La-Rh-Pt compound La₃RhPt [P2₁/m]
functional: r²SCAN
imaginary part of the interband dielectric function at 0.5 eV: 67
imaginary part of the interband dielectric function at 0.75 eV: 49
imaginary part of the interband dielectric function at 1 eV: 37
imaginary part of the interband dielectric function at 1.25 eV: 32
imaginary part of the interband dielectric function at 1.5 eV: 24
imaginary part of the interband dielectric function at 2 eV: 15